Computed values

PBE run on tetragonal CdP2 (cadmium diphosphide) (space group I4122) finished: magnetic moment = 0.0 μB per atom
r²SCAN+rVV10 run on monoclinic Fe2VS4 (space group Pc) finished: maximum magnetic moment on an individual atom = 3.42 μB, J_s = 0.00 T
PBE run on orthorhombic K2PtAs2 (space group Cmcm) finished: mass density = 4.92 g/cc, E_coh = 3.00 eV per atom, DOS at the Fermi level = 0.83 per eV per atom
r²SCAN+rVV10 run on rock-salt barium monoxide finished: magnetic moment = 0.0 μB per atom
PBE run on orthorhombic TmAlF6 (space group Imma) finished: ΔE_f = -3.8 eV per atom
r²SCAN run on orthorhombic GdCrB4 (space group Cmmm) finished: mass density = 6.98 g/cc, E_coh = 6.03 eV per atom, DOS at the Fermi level = 0.04 per eV per atom
HSE06 run on Cs4Na2Tl2Pb7 (space group C2) finished: calculated minimum vertical gap between the valence and conduction bands = 1.27 eV
r²SCAN run on orthorhombic Ca5Ti3F16 (space group F222) (remark: the magnetic order is undecided) finished: magnetic moment = 0.2 μB per atom
r²SCAN run on rhombohedral Li6YAlO6 (space group R3) finished: magnetic moment = 0.0 μB per atom
r²SCAN run on tetragonal K3FeO4 (potassium ferrate(V)) (space group I-42m) finished: mass density = 2.65 g/cc, E_coh = 3.86 eV per atom
r²SCAN+rVV10 run on Rb2PbCrBr6 (space group P-1) finished: magnetic moment = 0.0 μB per atom
r²SCAN run on monoclinic LiRuSe2 (space group Cm) finished: ΔE_f = -0.6 eV per atom